DFT results

Within r2SCAN meta-GGA, hP16-tungsten triboride is found to have a volume of 9.2 Å³ per atom.